Simulation summary

Q: What does LDA give for a sheet of GeSb2Te4 (remark: doubtful)?
A: The valence band maximum below the vacuum level is 4.82 eV.